Simulation summary

At the GGA-PBEsol level, tetragonal Bi2SnTe in I-42d shows a density of states within about 0.2 eV of the Fermi level of 0.615 states/eV per atom.

According to r2SCAN meta-GGA, anti-ThCr2Si2-type Er2BiO2 has a density of states within about 0.2 eV of the Fermi level of 2.069 states/eV per atom, a spin polarisation near the Fermi level of -94.56 % and a largest spin moment on one atom of 2.786 μB.